DFT results

[ωB97M-V//ωB97X-D3(BJ)] gas-phase dissociation Te(NH2)(NEtMe)⁺ → Te(NH2) + NEtMe⁺ (rearranged) (remark: not checked against measurements; the ion is at best metastable): dissociation energy (T = 0 K) = -0.16 eV
[ωB97M-V/C-PCM//B3LYP-D4] Si–Si bond oxidation in Si(OH)3-SiH3 (Si cluster model) by aqueous HO2⁻, without extra explicit H₂O, c(etchant) = 1 mol/L, stepwise oxidation route (remark: this method missed its lab check; with so few waters the separated reactants lie too high, so the etchant seems too reactive): overall free-energy barrier ΔG‡ (25 °C, largest climb from the reactants or any earlier minimum) = 30.2 kJ mol⁻¹, lg(k/s⁻¹) per bond from Eyring theory at 25 °C and c(etchant) = 1 mol/L = 7.5
[r²SCAN+rVV10] clean copper (111) surface, reaction C8H17S* → C8H17* + S* at a full inhibitor layer of 1-octanethiol (bound by OctSH → C8H17S* + ½ H2; 6.1 per nm²), lateral cell area: 1.48 nm² (remark: this method missed its lab check on layers' densities and losses): activation energy = 1.56 eV
[r2SCAN] hcp-Ru STGB (11-23)[1-100] with Mn solute, segregation site: most open Ru, boundary area per solute atom = 0.83 nm² (remark: this method missed its lab check): segregation energy ΔE_seg from a bulk Ru substitutional site (negative if bound) = -0.63 eV
[DD-r²SCAN] diamond (C), substitutional Ru atom (Ru(C)), μ_tot(q = +1) = 1 μB, μ_tot(q = 0) = 0 μB (remark: such values missed their lab check): vertical transition energy for radiative electron capture, initial charge state +1 = 5.30 eV, vertical electron photoionization energy of the defect in charge state 0 = 5.41 eV, vertical luminescence energy for valence-band hole capture, initial defect charge 0 = 0.17 eV, vertical valence-band-to-defect transition energy, initial charge +1 = 0.29 eV
[HSE06 on r²SCAN geometries] amorphous In-Ga-Zn-O (In:Ga:Zn = 2:1:3), O atom (bonded to 2 In and 2 Zn at 1.94 to 2.32 Å) (the higher in coupling of 2 such), pristine, quenched model 2 (remark: such values missed their lab check; a learned potential made the glass): ¹⁷O quadrupolar coupling constant C_Q = -1.39 MHz
[TASK] CaNi2Si (space group P63/mmc) (remark: not checked against measurements): ballistic conductance per unit area across the (0001) plane = 0.299 ×10¹⁵ S/m², ballistic conductance per unit area across the (10-10) plane = 0.928 ×10¹⁵ S/m², ballistic conductance per unit area across the (11-20) plane = 0.918 ×10¹⁵ S/m², ballistic conductance per unit area across the (10-11) plane = 0.882 ×10¹⁵ S/m², mean ballistic G/A, averaged over all planes = 0.757 ×10¹⁵ S/m²
[r2SCAN] Mo (space group Im-3m), freestanding (110) thin film (t = 2.23 nm), at 300 K, for charge transport in the [1-1-1] direction in a slab of 10 atomic planes (remark: not checked against measurements): Sharvin conductance per unit width with EF shifted by -0.2 eV = 34.7 G₀/nm, Sharvin conductance per unit width with EF shifted by -0.1 eV = 34.7 G₀/nm, Sharvin conductance per unit width with EF shifted by +0.1 eV = 37.9 G₀/nm, Sharvin conductance per unit width with EF shifted by +0.2 eV = 41.0 G₀/nm
[LAK on r²SCAN geometries] amorphous indium-gallium oxide (2:1 In:Ga), O atom (bonded to 2 In and 1 Ga; to 3 In without the defect; 2.41 Å from the defect) at an O vacancy holding two H (charge 0; as two H on metals; the missing O was bonded to 4 In; nearest metals In at 2.1 Å, In at 2.2 Å, In at 2.6 Å, In at 2.6 Å and In at 3.5 Å) (remark: such values missed their lab check; a learned potential made the glass): ¹⁷O quadrupolar coupling constant C_Q = 6.18 MHz
[HSE06+rVV10 on r²SCAN+rVV10 geometries] one Ga atom on free-standing monolayer 1T-TiS2 with two S vacancies, one in each face and as close as they can be (remark: not checked against measurements; the empty opening is metastable; assumes that the spin changes freely): through-plane migration barrier across the sheet from the landing site = 1.59 eV
[PBEsol (partly with r²SCAN force constants) + T-matrix and Boltzmann transport] beta-SiC, Gd incorporated on the Si sublattice (Gd(Si)), defects of charge -1 at 1 × 10²⁰ cm⁻³, no scattering by free electrons or holes (remark: the same calculation in r2SCAN missed its lab check on dopants that give free carriers; from a small supercell, whose images affect the defect strongly): average defect scattering rate of 2 THz phonons from mass contrast alone = 2.4 ns⁻¹, average defect scattering rate of 3 THz phonons from mass contrast alone = 27 ns⁻¹, average defect scattering rate of 4 THz phonons from mass contrast alone = 380 ns⁻¹, average defect scattering rate of 6 THz phonons from mass contrast alone = 140 ns⁻¹, average defect scattering rate of 8 THz phonons from mass contrast alone = 68 ns⁻¹, average defect scattering rate of 12 THz phonons from mass contrast alone = 66 ns⁻¹
[HSE06 on r²SCAN geometries] amorphous Ga-Zn oxide (Ga:Zn = 5:1), nearest metal to an H on metal at interstitial H (charge -1) (remark: such values missed their lab check; a learned potential made the glass; some sites include a lasting rearrangement of the glass; most sites probably have a lower form): mean abs(C_Q) of ⁷¹Ga for 7 sites with Ga as that atom = 23.0 MHz, ⁷¹Ga nuclear quadrupole coupling constant C_Q (smallest absolute value, 7 sites with Ga in that position) = 10.3 MHz, upper end of the range of unsigned ⁷¹Ga quadrupole couplings C_Q at 7 such gallium sites = 36.5 MHz, standard deviation (1σ) of the magnitude of the ⁷¹Ga quadrupolar coupling constant C_Q over 7 sites where that atom is Ga = 9.7 MHz, size of the quadrupole coupling C_Q of ⁷¹Ga (mean over the 3 sites where it's bonded to 3 O and 1 H) = 18.5 MHz, size of the quadrupole coupling C_Q of ⁷¹Ga (mean over the 3 sites where it's bonded to 4 O and 1 H) = 25.0 MHz